First-principles data

Compound & Symmetry & Case & Functional & Remark & Result \\
\hline
reaction Ru(EtCp)(dmpd)* → Ru(dmpd)* + (EtCp)* on Ru(10-15) precovered with 5.9 CO per nm² & - & 1.69 nm² cell, dmpd: 2,4-dimethylpentadienyl & rev-vdW-DF2 & this method missed its lab check on clean surfaces' barriers; no saddle was found on the path; the clean surface's value is doubtful; it binds differently on the clean surface & ΔE$_{max}$ of the proposed path (covered − clean surface, gas-phase reference) 0.57 eV \\
hydrogen interstitial (H_i) in amorphous In-Ga oxide with In:Ga = 1:2 & - & mean of the values at the individual sites & HISS + transition-state theory with r2SCAN prefactors & a learned potential made the glass; not checked against measurements; in r2SCAN it would probably ionise first at some sites; leaves out hops that are too fast for the theory, which lowers the mean & lg(k/s⁻¹) for the lowest-barrier H jump from metal to metal at 100 °C in charge state -1 -0.5 \\
α-Al2O3 & R-3c & C on O's site next to interstitial Cu, in its lowest form at each charge & HSE06 & not checked against measurements & relaxation volume in charge state 0 15.8 Å³ \\
SiO$_{2}$(101) (α-cristobalite) with 4.9 F nm⁻² & - & ligand transfer F* + Al(C2H5)3 → C2H5* + AlF(C2H5)2, which hands C2H5 to a top Si atom (originally bonded to 3 O and 1 F), periodic surface cell, 1.63 nm² in area & rev-vdW-DF2//r2SCAN+rVV10 & not checked against measurements & binding energy of the reactant on the surface before reaction (negative if bound) -0.54 eV; energy change of reaction, separated reactants to products after desorption -0.91 eV; reaction energy with products still adsorbed, relative to the separated reactants -1.27 eV; desorption energy of the gaseous reaction product 0.36 eV \\
WSi$_{2}$ & I4/mmm, tetragonal & B in an interstitial position (B$_{i}$) & PBEsol & not checked against measurements; may not be converged with the cell's size & defect formation energy relative to the lowest-energy B site at the Si-rich limit where a native defect becomes spontaneous 0.68 eV \\
NiN* → Ni* + N* on Al-terminated NiAl(100) & - & - & r2SCAN+rVV10//rev-vdW-DF2 & the same calculation in rev-vdW-DF2 missed its lab check & barrier height from the adsorbed reactant to the transition state 0.22 eV \\
wurtzite AlN & P63mc & Li on Al's site next to Y on Al's site, in its lowest form at each charge & HSE06 & not checked against measurements & lowest diagonal component of the elastic dipole tensor in its principal axes, for charge state -2 and a Fermi level at the valence band edge (positive if it swells the crystal) 0.3 eV; middle eigenvalue of the elastic dipole tensor, charge state -2, E$_{F}$ at the valence band maximum (positive for lattice expansion) 32.7 eV; largest principal value of the elastic dipole tensor in charge state -2 with the Fermi level at the VBM (positive for lattice expansion) 33.9 eV \\
monoclinic HfO$_{2}$ & - & defect pair of a substitutional Zr impurity at the Hf site and a substitutional Zr impurity at the Hf site (Zr$_{Hf}$–Zr$_{Hf}$), charge -1, spin 1/2, about C1 symmetry, nucleus: Hf with 7 O at 2.04 to 2.26 Å, 3.56 Å from the atom with the most spin & r2SCAN on HSE06 geometries & hardly checked against measurements for such a metal; the isotropic part lacks core polarization & isotropic component of the ¹⁷⁷Hf hyperfine tensor 6.83 MHz; dipolar ¹⁷⁷Hf hyperfine coupling constant T (A∥ = a$_{iso}$ + 2T) -0.31 MHz \\
gas-phase ligand exchange Ti(CH3)2Cp2 + Si2H6 → TiH(CH3)Cp2 + CH3SiH2SiH3 & - & - & PW6B95-D3(BJ)//ωB97X-D3(BJ) & not checked against measurements & reaction enthalpy ΔH$_{r}$ (298 K) -26.6 kJ/mol \\
the aqueous conversion of [Ba(C3H2O4)(OH)(H2O)5]⁻ (distorted capped trigonal prismatic, singlet, ligand bound by 1 carboxyl O) to [Ba(C3H2O4)(OH)(H2O)4]⁻ (capped octahedral, singlet, ligand bound by 2 carboxyl O) & - & balanced by liquid water; ligand, in any protonation state: malonate & LC-ωPBE-D3(BJ)/SMD//B3LYP-D4 with no outer waters & not checked against measurements & standard Gibbs energy difference (products − reactants) at 25 °C -9.0 kJ/mol \\
regular Si-Si bond with an added Cl atom near the nitrided SiO$_{2}$/Si(001) interface & - & 1.2 Å from interface 1 on the Si side & HSE06 & one site in one model; the defect moves or rebonds away from this site; not checked against measurements & Cl binding energy at fixed charge state q = 0 (free-atom reference, positive = bound) 1.24 eV \\
oxidation of the Ge–Si bond in SiGe (modeled by the cluster Ge(SiH$_{3}$)$_{2}$(OH)-SiH$_{3}$) by H$_{2}$O$_{2}$ combined with NH$_{3}$ in aqueous solution & - & microsolvated by 3 additional waters, 1 M etchant with its components preassociated, oxidation via a stepwise route & LC-ωPBE-D3(BJ)/SMD//B3LYP-D4 & this method missed its lab check; the change with temperature is unreliable; ωB97M-V's barriers for Ge and SiGe are far above those from measured etch rates & per-bond log10 TST rate (rate in s⁻¹) for 1 M preassociated etchant at T = 80 °C -0.7 \\
diamond-cubic Ge & Fd-3m & Ga on Ge's site next to interstitial F, at the measured lattice, charge 0, atom: Ge with 1 F at 1.86 Å and 3 Ge at 2.42 to 2.43 Å, 1.9 Å from the defect & r2SCAN ΔSCF & such values missed their lab check; one k-point can split like atoms by about 0.3 eV & Ge 2p core-level binding energy shift from the defect-free crystal 0.73 eV; initial-state term of ΔE$_{B}$(Ge 2p) (defective minus perfect crystal) 0.53 eV; final-state term of the Ge 2p CLS (referenced to the defect-free bulk) 0.20 eV \\
non-crystalline In-Ga oxide of metal composition In:Ga = 2:1 & - & Ga atom (bonded to 5 O; 3.04 Å from the defect) at interstitial H (charge -1; as H on metal; nearest metals Ga at 1.7 Å, In at 1.9 Å, Ga at 3.0 Å, In at 3.2 Å and In at 3.4 Å) & r²SCAN & such values missed their lab check; a learned potential made the glass; the structure isn't a minimum in HSE06; usually not the lowest form at this charge & nuclear quadrupole coupling constant C_Q of ⁷¹Ga -21.7 MHz; asymmetry parameter η of the electric field gradient tensor 0.87 \\
polar orthorhombic (Pca21) Hf$_{0.5}$Zr$_{0.5}$O$_{2}$ with Ba on 3.12% of the cation sites and compensating vacancies on 1.56% of the O sites & - & (001) film, 0% biaxial strain, Zr$_{16}$Hf$_{15}$BaO$_{63}$ SQS cell, homogeneous polarization switching with polar and spacer layers interchanged & HSE06 on r2SCAN+rVV10 geometries & - & calculated band gap (at the transition state) 5.41 eV \\
MoO$_{2}$I$_{2}$ adsorbed on Mo(110) already carrying 7.1 CH$_{3}$ adsorbates per square nanometre & - & slab area 1.12 × 10⁻¹⁴ cm² per cell & RPBE//rev-vdW-DF2 & the same calculation in rev-vdW-DF2 missed its lab check on clean surfaces & chemisorption or physisorption energy (negative if bound) -0.52 eV \\